First-principles data

[HSE06 on r²SCAN geometries] InGaZnO₄ quenched into the amorphous state at 3 K ps⁻¹, O atom (bonded to 1 In, 1 Ga and 2 Zn; 2.75 Å from the defect) at interstitial H (charge +1; as a hydroxyl; nearest metals Ga at 2.3 Å, Ga at 2.7 Å, In at 2.8 Å, Zn at 2.9 Å and In at 3.0 Å) (remark: such values missed their lab check; a learned potential made the glass; includes a lasting rearrangement of the glass): electric quadrupole coupling constant C_Q of the O-17 nucleus = 3.74 MHz